Simulation summary

crystal  space group  system  functional  remark  result  lab value
Zr3Pd5 intermetallic  P4/mmm  Cd atom occupying a Pd lattice site (Cd_Pd) (site 2 of 3), 1 of 20 replaced  r2SCAN+SOC  -  average DOS within approximately ±0.4 eV of the Fermi level 0.571 states/eV per atom  -
chalcopyrite cadmium germanium diarsenide  I-42d  -  WC  doubtful: the k-points may have missed a band edge, or a crossing of bands  calculated max. energy gap near E_F 0.246 eV; calculated electronic gap between occupied and empty levels 0.246 eV  band gap = 0.53 eV (chalcopyrite, 298 K)
Co2Ni2GeSi3  Fmm2  (110) surface, 8.8 Å film  HSE06  -  calculated bandgap energy 0.0 eV  -
Ga3Al2P3Sb2(100)  Imm2  d_slab = 6.1 Å  HSE06  -  γ_surf 0.7 J/m²  -
Co2NiAgAl4 intermetallic  Cmmm  -  LDA  -  average DOS within approximately ±0.4 eV of the Fermi level 0.484 states/eV per atom  -
HfTiFeIr intermetallic  F-43m  neutral antisite Hf on the Ir sublattice (Hf_Ir), 32-atom supercell, elemental reference states  PBEsol  -  defect formation energy 3.0 eV  -
Ta3TiC2Sn2(11-20)  P3m1  d_slab = 8.0 Å  r2SCAN  -  γ_surf 2.0 J/m²  -
In3GaAl4As8  Pm  S substituting for As (site 6 of 8), 1 in 16  r2SCAN  -  a-axis length 8.218 Å; lattice parameter b 4.153 Å; unit-cell parameter c 12.32 Å; mean distance between the dopant and its 4 nearest neighbours 2.495 Å; relative variation of the volume per atom -0.118 %  -
L12 TaIr3(311)  Pm-3m  d_slab = 5.9 Å  PBEsol  -  average DOS within approximately ±0.2 eV of the Fermi level 1.114 states/eV per atom  -
ordered Sn0.1Ge0.2Si0.7  Imm2  neutral Ge vacancy (V_Ge) (next to 2 Si and 2 Sn), 50-atom supercell, elemental reference states  PBEsol  -  defect formation energy 1.6 eV  -
In2Ga2N3As  R3m  Pb atom occupying an In lattice site (Pb_In) (4-fold site), 1 of 8 replaced  r2SCAN  -  average DOS within approximately ±0.4 eV of the Fermi level 0.116 states/eV per atom  -
GaAl5As6  P2  neutral As vacancy (next to 3 Al and 1 Ga), 24-atom cell, from the pure elements  PBEsol  doubtful: it relaxed to a cell whose proportions differ from the given one's by over 8%  defect formation energy 3.6 eV  -
AuAg intermetallic  Pmma  (001) facet, d_slab = 20.0 Å  LDA  -  average DOS within approximately ±0.2 eV of the Fermi level 0.290 states/eV per atom  -
ThP2S6  P42/m  (101) surface, 11.3 Å film  r2SCAN  -  ionisation energy 6.6 eV  -
Pd2PtSn2 intermetallic  Cmc2_1  (100) facet, d_slab = 4.3 Å  LDA  -  average DOS within approximately ±0.2 eV of the Fermi level 0.664 states/eV per atom  -
Sb2AsS2  C2/m  Ga atom occupying a Sb lattice site (Ga_Sb) (3-fold site), 1 of 12 replaced  PET-MAD-S 1.6+D3(BJ) (machine-learned potential)  -  energy of substitution 0.0 eV  -
titanium zinc silicide (Ti2Zn5Si)  Pbam  -  MACE-MPA-0 (machine-learned potential)  -  E_f -0.3 eV atom⁻¹  -
barium magnesium arsenide (Ba2MgAs2)  Cmc2_1  Sr atom occupying a Ba lattice site (Sr_Ba) (7-fold site), 1 of 12 replaced  r2SCAN  -  energy of substitution -0.1 eV  -
indium gallium aluminum antimonide (InGa2AlSb4)  I-42m  neutral Sb vacancy (V_Sb), 32-atom supercell, elemental reference states  HSE06  doubtful: it includes the strain energy of another functional's geometry  defect formation energy 3.1 eV  -
NbIrCo  P63/mmc  -  MS-PBEl  doubtful: it includes the strain energy of another functional's geometry  E_f -0.4 eV atom⁻¹  -
strontium lead oxide (Sr4PbO5)  I4  neutral Pb vacancy (V_Pb), supercell of 40 atoms  HSE12  -  calculated max. energy gap near E_F 2.454 eV; calculated electronic gap between occupied and empty levels 2.454 eV  -
MgV2Ir3  P4/mmm  -  PBEsol  -  average DOS within approximately ±0.2 eV of the Fermi level 0.937 states/eV per atom; Hill-averaged shear modulus G_H 107.2 GPa; polycrystalline Young's modulus (Hill) 276.0 GPa; C11 392.3 GPa; C12 117.2 GPa; C13 163.6 GPa  -
zirconium titanium germanide (ZrTi6Ge4)  R-3m  (0001) facet, d_slab = 21.1 Å  WC  -  workfunction 4.5 eV  -
MnFePt2Ni2  P1  Au substituting for Ni, 1 in 8  PBEsol  -  average DOS within approximately ±0.4 eV of the Fermi level 1.273 states/eV per atom; spin polarization around the Fermi energy -0.38 %; total magnetic moment per cell 0.306 μ_B; largest atomic spin magnetic moment 3.151 μ_B  -